Calculated properties

At the r²SCAN level, a Ga atom (bonded to 4 O; 3.16 Å from the defect) at interstitial H (charge +1; as a hydroxyl; nearest metals Zn at 2.4 Å, In at 2.5 Å, Zn at 2.8 Å, Zn at 2.9 Å and Ga at 3.2 Å) in underdense amorphous InGaZnO4 of density 4.75 g/cm³ (remark: not checked against measurements; a learned potential made the glass; includes a lasting rearrangement of the glass; without the cell's charged background, about 0.2 eV higher per unit of positive charge; with the core hole its sign may differ) shows an initial-state Ga 1s binding-energy shift (relative to its element's mean in the defect-free film) of -0.08 eV and an initial-state Ga 1s binding-energy shift (relative to the same atom without the defect) of -0.17 eV.